A Ga atom (bonded to 4 O at 1.80 to 1.89 Å) (the higher in coupling of 2 such) in gallium zinc oxide (amorphous, 5 Ga per 1 Zn) (non-defective cell, melt-quench realization 4) was studied in r2SCAN with semicore states (remark: such values missed their lab check; a learned potential made the glass), where its ⁷¹Ga quadrupolar coupling constant C_Q equals 18.3 MHz.
the oxidation of the Ge–Si bond in the SiGe cluster model Ge(SiH3)3-SiH3 by ClO⁻ in water (3 additional explicit water molecules, 1 M etchant, stepwise oxidation) was studied in ωB97M-V/SMD//B3LYP-D4 (remark: this method missed its lab check), where its free energy of the pre-reaction complex with respect to the isolated reactants at 25 °C equals 37.9 kJ/mol, its free energy of the Si–O bond-forming transition state TS1 relative to the isolated reactants at 25 °C equals 45.4 kJ/mol, its intermediate Gibbs free energy w.r.t. reactants at infinite separation (unbroken bond, 25 °C) equals 41.2 kJ/mol, its Gibbs energy of the second transition state relative to the separated reactants (Ge-O forms, Ge-Si breaks and O-Cl breaks, 25 °C) equals 51.6 kJ/mol and its relative free energy of the product complex (PC) at 25 °C, with the sum of the isolated reactants set to zero equals -359.5 kJ/mol.
Within transition-state theory on rev-vdW-DF2//r2SCAN+rVV10, the reaction O-H* + SnEt4 → O-SnEt3* + C2H6 (first ligand exchange) on α-cristobalite SiO2(101) with 4.9 single silanols per nm² (1.63 nm² cell) (remark: r2SCAN+rVV10 missed its lab check on barriers) is found to have a log10 of the first-order rate constant in s⁻¹ for barrier crossing from the adsorbed state at 100 °C of 1.9, a log10 of the first-order rate constant in s⁻¹ for barrier crossing from the adsorbed state at 200 °C of 4.1, a log10 of the first-order rate constant in s⁻¹ for barrier crossing from the adsorbed state at 300 °C of 5.6 and a log10 of the first-order rate constant in s⁻¹ for barrier crossing from the adsorbed state at 400 °C of 6.6.
the GaAs(110) surface bearing one OH per topmost Ga and one H per topmost As plus adsorbed atomic nitrogen (surface coverage 0.74 /nm²) was studied in r2SCAN+rVV10 (remark: the surface is metastable, as it has a lower form; at best metastable, as a reacted form is lower in r2SCAN+rVV10; a bond of the surface opens), where its sum of the net atomic Bader charges over the adsorbate equals -1.39 e, its shift in the local vacuum level above the surface upon adsorption equals 0.24 eV and its unsigned net spin moment of the adsorbate by Hirshfeld population analysis equals 0.38 μ_B.